We ran SevenNet-l3i5 (machine-learned potential) on Zr_Ta in 2H-tantalum(IV) sulfide (1-in-8 replacement) (remark: doubtful: it includes the strain energy of another functional's geometry) and found that its substitution energy E_sub is -0.6 eV.
When Sn_In in Y₃IrPdAgIn₃ [P3, trigonal] (1-in-9 replacement) is calculated with SevenNet-0 (machine-learned potential), the substitution energy E_sub is -0.3 eV.
We ran MS0 on I_S in titanium(II) sulfide [P6̄m2, hexagonal] (1-in-27 replacement) (remark: doubtful: it includes the strain energy of another functional's geometry) and found that its substitution energy E_sub is 3.8 eV.
When Sn_Nb in CrNbCN [R3m, rhombohedral] (1-in-7 replacement) is calculated with HSE06 (remark: doubtful: it includes the strain energy of another functional's geometry), the substitution energy E_sub is 5.0 eV.
We ran LDA on Bi_Nb in palmierite-type Ba₃Nb₂O₈ [R3̄m, rhombohedral] (1-in-4 replacement) (remark: doubtful: it includes the strain energy of another functional's geometry) and found that its substitution energy E_sub is 8.6 eV.
When Br substituting for S (next to 1 Zn) in Zn2In2S5 [R3m] (1 in 20) is calculated with HSE06+D3(BJ) (remark: doubtful: it includes the strain energy of another functional's geometry), the substitution energy E_sub is 1.0 eV.
When Ge_Ga (site 2 of 3) in Y₂Pt₃PdGa₄ [C222, orthorhombic] (1-in-12 replacement) is calculated with rMS-RPBEl (remark: doubtful: it includes the strain energy of another functional's geometry), the substitution energy E_sub is 0.1 eV.
When K_Ba in BaMgAu₂Al₂ [P3̄m1, trigonal] (1-in-9 replacement) is calculated with HSE06, the substitution energy E_sub is 1.4 eV.
When Re substituting for Mn in Sr3Mn2O7 [I4/mmm] (1 in 8) is calculated with r²SCAN+rVV10 (remark: not the ground state; doubtful: it includes the strain energy of another functional's geometry), the substitution energy E_sub is 0.3 eV.
We ran LAK on Sc_Ca in 6R-calcium disilicide (1-in-8 replacement) (remark: doubtful: it includes the strain energy of another functional's geometry) and found that its substitution energy E_sub is 0.4 eV.
We ran HSE06 on Mo_W (5-fold site) in silver pyrotungstate [P1̄, triclinic] (1-in-8 replacement) and found that its substitution energy E_sub is 0.9 eV.
We ran PBEsol on Pt_Ru in Ru₂AlSi [P4/mmm, tetragonal] (1-in-16 replacement) (remark: doubtful) and found that its substitution energy E_sub is -0.6 eV.
We ran HSE06 on As_P in Y₂Pd₆P₃ [P31m, trigonal] (1-in-9 replacement) and found that its substitution energy E_sub is 0.4 eV.
We ran HSE06 on Mn_Mo in ordered TaW₀.₅Mo₀.₅ [Fm3̄m, cubic] (1-in-8 replacement) and found that its substitution energy E_sub is 1.7 eV.
We ran rVV10 on Cu_Pb in BaPb₂C₂O₆F₂ [R3̄m, rhombohedral] (1-in-8 replacement) and found that its substitution energy E_sub is 3.0 eV.
We ran r²SCAN on Ga_B in Mg₂Ir₅B₂As [P4/mbm, tetragonal] (1-in-12 replacement) (remark: doubtful) and found that its substitution energy E_sub is 1.5 eV.
We ran PBEsol on Ag substituting for Ru in RuAl2 [I4/mmm] (1 in 16) and found that its substitution energy E_sub is 2.3 eV.
We ran TM on Y_Ce in CeMnNi₄ [F4̄3m, cubic] (1-in-4 replacement) (remark: doubtful: it includes the strain energy of another functional's geometry) and found that its substitution energy E_sub is 0.0 eV.
When Al_Si (site 2 of 3) in SrSi₆ [Cmcm, orthorhombic] (1-in-36 replacement) is calculated with PBEsol, the substitution energy E_sub is 0.0 eV.
When Si_Al in HfNb₂Al₂ [P4/mbm, tetragonal] (1-in-12 replacement) is calculated with r²SCAN, the substitution energy E_sub is -1.3 eV.
When Bi substituting for Ge in Ge3Si3N8 [R3] (1 in 6) is calculated with r²SCAN, the substitution energy E_sub is 4.9 eV.
When H_O in pyrite iridium dioxide (1-in-16 replacement) is calculated with HSE06 (remark: doubtful: it includes the strain energy of another functional's geometry), the substitution energy E_sub is 2.3 eV.
We ran PBEsol on Mn_Cu in CCoTS [I4̄2m, tetragonal] (1-in-8 replacement) and found that its substitution energy E_sub is 0.1 eV.
We ran PBEsol on Ge_As (site 1 of 2) in Al₃PAs₂ [P6₃mc, hexagonal] (1-in-16 replacement) and found that its substitution energy E_sub is 1.7 eV.